Computed values

Co4Zn4Sn2SiGe (Imm2)
functional: r2SCAN meta-GGA
density: 7.520 g/cm³
mean distance to the nearest neighbour: 2.406 Å
lattice constant a: 5.375 Å
lattice constant b: 8.568 Å
lattice constant c: 8.011 Å
mean distance from Si to its 10 nearest neighbours: 2.648 Å

Ag3Sn, slab model of the (100) surface, ~9 Å thick ({11-20} of the parent hexagonal lattice), outermost Ag replaced by Au
functional: HSE06 hybrid DFT
work function: 4.6 eV

CaCuY2 (P4/mmm)
functional: r2SCAN meta-GGA
density of states within about 0.2 eV of the Fermi level: 0.945 states/eV per atom
mean Fermi velocity: 2.923 10⁵ m/s

SrCaInN (Cmcm), (001) surface, 4.9 Å film
functional: r2SCAN meta-GGA
remark: doubtful
work function: 2.6 eV